Computed values

trigonal Ga₂Mn₂Ge [No. 164] by PBEsol+SOC -> average DOS within approximately ±0.2 eV of the Fermi level 0.599 states/eV per atom, maximum spin magnetic moment on a single atom 2.163 μ_B, largest single-atom μ_orb (magnitude) 0.032 μ_B
hexagonal AlHf₂B₆ [No. 191] by LDA+SOC -> average DOS within approximately ±0.2 eV of the Fermi level 0.142 states/eV per atom
HfZrSi [P4/nmm], on the lattice of HfTiSi by N12 -> average DOS within approximately ±0.2 eV of the Fermi level 0.477 states/eV per atom
cubic IrTa₃ [No. 223], lattice parameters set to Mo₃Ir values by TPSS -> average DOS within approximately ±0.2 eV of the Fermi level 0.471 states/eV per atom
cubic CuNi₄La [No. 216] by LDA (VWN) -> average DOS within approximately ±0.2 eV of the Fermi level 1.083 states/eV per atom
tetragonal MoCs₂Br₅ [No. 123] by PBEsol+SOC (remark: not the ground state) -> average DOS within approximately ±0.2 eV of the Fermi level 0.392 states/eV per atom, maximum spin magnetic moment on a single atom 2.405 μ_B, largest single-atom μ_orb (magnitude) 0.055 μ_B
VNi5 [C2/m], +0.5% uniaxial strain along [001] by DFT-LDA -> average DOS within approximately ±0.2 eV of the Fermi level 1.040 states/eV per atom
trigonal V₆N [No. 162] by r²SCAN-L -> average DOS within approximately ±0.2 eV of the Fermi level 1.381 states/eV per atom
hexagonal AlAu [No. 187] by r2SCAN meta-GGA -> average DOS within approximately ±0.2 eV of the Fermi level 0.281 states/eV per atom, average band velocity magnitude at EF 11.70 10⁵ m/s
tetragonal CuCaPN [No. 129] by revTPSS -> average DOS within approximately ±0.2 eV of the Fermi level 0.186 states/eV per atom
tetragonal TiYPO [No. 129], lattice parameters set to YRuPO values by rSCAN -> average DOS within approximately ±0.2 eV of the Fermi level 0.399 states/eV per atom
cubic WSi [No. 198] by r2SCAN meta-GGA -> average DOS within approximately ±0.2 eV of the Fermi level 0.541 states/eV per atom
trigonal Au₂Pt₂Mo [No. 164], under uniaxial strain of -1% in the [1-100] direction by r2SCAN meta-GGA -> average DOS within approximately ±0.2 eV of the Fermi level 0.798 states/eV per atom, ΔE vs. the undeformed cell 0.853 meV per atom, uniaxial stress (+ tensile, − compressive) -1.269 GPa
orthorhombic ordered Ti₀.₂₅Zr₀.₇₅ [No. 25] by GGA-PBEsol -> average DOS within approximately ±0.2 eV of the Fermi level 1.154 states/eV per atom, unscreened plasma energy averaged over polarisation directions 3.698 eV, ρ0λ averaged over transport directions 14.05 10⁻¹⁶ Ω m²
Ag2LaSi2 [P4/mmm] by SCAN+rVV10 -> average DOS within approximately ±0.2 eV of the Fermi level 0.395 states/eV per atom
TiCr2Mn [F-43m] by PBEsol+SOC -> average DOS within approximately ±0.2 eV of the Fermi level 0.681 states/eV per atom
tetragonal CuWHf₂ [No. 123], lattice parameters set to Ti₂WCu values by GGA-PBEsol -> average DOS within approximately ±0.2 eV of the Fermi level 0.745 states/eV per atom, average band velocity magnitude at EF 4.660 10⁵ m/s
cubic Lu₃MgO [No. 221], +3% (111) biaxial strain, out-of-plane dimension fixed by SCAN+rVV10 -> average DOS within approximately ±0.2 eV of the Fermi level 0.536 states/eV per atom, ΔE vs. the undeformed cell 19.64 meV per atom, mean in-plane stress σ∥ (positive = tensile) 5.330 GPa
Nb2Mo3 [R-3m], at 2 GPa by TM -> average DOS within approximately ±0.2 eV of the Fermi level 0.566 states/eV per atom
tetragonal IrBaGe [No. 129], biaxially strained by -3% in the (001) plane by HLE17 -> average DOS within approximately ±0.2 eV of the Fermi level 0.767 states/eV per atom
orthorhombic AlZnMg [No. 74] by AM05 -> average DOS within approximately ±0.2 eV of the Fermi level 0.378 states/eV per atom
cubic RuTiK₂C₆ [No. 225], lattice parameters set to K₂TiRuO₆ values by WC -> average DOS within approximately ±0.2 eV of the Fermi level 0.433 states/eV per atom
tetragonal Cu₂TaMg [No. 123], lattice parameters set to MgTaRu₂ values by WC -> average DOS within approximately ±0.2 eV of the Fermi level 0.554 states/eV per atom, average band velocity magnitude at EF 4.536 10⁵ m/s
MgYAu2Zn2 [P-3m1] by HSE12 -> average DOS within approximately ±0.2 eV of the Fermi level 0.358 states/eV per atom
FePtNi [I4mm], +2.4% biaxial strain in the (110) plane by MS1 -> average DOS within approximately ±0.2 eV of the Fermi level 0.613 states/eV per atom, average band velocity magnitude at EF 5.177 10⁵ m/s, degree of spin polarisation around EF -40.89 %, maximum spin magnetic moment on a single atom 3.071 μ_B, ΔE vs. the undeformed cell 9.722 meV per atom, mean in-plane stress σ∥ (positive = tensile) 4.794 GPa
cubic NiAgP [No. 216] by DFT-LDA -> average DOS within approximately ±0.2 eV of the Fermi level 0.615 states/eV per atom, average band velocity magnitude at EF 6.237 10⁵ m/s
tetragonal IrCrTa₂ [No. 123], pressurized to 4 GPa by HSEsol -> average DOS within approximately ±0.2 eV of the Fermi level 0.469 states/eV per atom, average band velocity magnitude at EF 4.444 10⁵ m/s
cubic Laves phase Co₂Zr, under uniaxial strain of +1.6% in the [001] direction by DFT-LDA -> average DOS within approximately ±0.2 eV of the Fermi level 1.185 states/eV per atom, ΔE vs. the undeformed cell 2.207 meV per atom, uniaxial stress (+ tensile, − compressive) 3.410 GPa
FeB-type hafnium monosilicide, +1.5% (100) biaxial strain, out-of-plane dimension fixed by GGA-PBEsol -> average DOS within approximately ±0.2 eV of the Fermi level 0.224 states/eV per atom, ΔE vs. the undeformed cell 8.531 meV per atom, mean in-plane stress σ∥ (positive = tensile) 5.292 GPa
hexagonal CuY₃Mg₃Si₂ [No. 189] by HSE06 hybrid DFT -> average DOS within approximately ±0.2 eV of the Fermi level 0.190 states/eV per atom
tetragonal Al₂ZnAuY [No. 107] by r²SCAN+SOC -> average DOS within approximately ±0.2 eV of the Fermi level 0.345 states/eV per atom
hexagonal CoVGe [No. 194], -2.4% (0001) biaxial strain, out-of-plane dimension fixed by rSCAN (remark: doubtful: the average over energy may be far from the value at the Fermi level itself, and can even change the other way) -> average DOS within approximately ±0.2 eV of the Fermi level 0.933 states/eV per atom